1. hexagonal 2H-WS2 (P63/mmc) with W sites 3.12% occupied by V (5.7×10²⁰ dopants/cm³), layered bulk crystal, periodic neutral dopants, pristine r2SCAN+rVV10 cell, no SOC: HSE06 on r²SCAN+rVV10 geometries (remark: not checked against measurements) mean position above Ev of the V d level in the conduction band 2.25 eV, E_bottom(V d level in CB) − EV 2.24 eV, highest energy of the V d manifold in the CB relative to the VB edge 2.27 eV, degree of filling of the V d-derived band lying in the conduction band 0.0 %, V-projected weight of the V d resonance in the conduction band 26 %